Calculated properties

crystal & case & method & remark & result \\
\hline
(0001)-oriented wurtzite AlN between shorted (111)-oriented platinum electrodes & t_FE = 16 cation layers, Pt (fcc) strained to the FE, abrupt interfaces, single domain, P pointing toward higher layer numbers & r²SCAN+rVV10 & not checked against measurements; an electrode reconstructed & mean Bader charge per cation in cation plane 13 2.40 e; mean Bader charge per cation in cation plane 14 2.40 e; mean Bader charge per cation in cation plane 15 2.40 e; mean Bader charge per cation in cation plane 16 2.35 e \\
gaseous Ge(SH) & name: (sulfanyl)germanium & binary-encounter-Bethe (BEB) theory on Hartree-Fock orbitals with an ωB97M-V threshold & not checked against measurements & Maxwell-averaged electron ionisation rate coefficient ⟨σv⟩ at T_e = 2 eV 8.4e-16 m³/s; Maxwell-averaged electron ionisation rate coefficient ⟨σv⟩ at T_e = 3 eV 4.5e-15 m³/s; Maxwell-averaged electron ionisation rate coefficient ⟨σv⟩ at T_e = 5 eV 2.1e-14 m³/s; Maxwell-averaged electron ionisation rate coefficient ⟨σv⟩ at T_e = 10 eV 8.1e-14 m³/s \\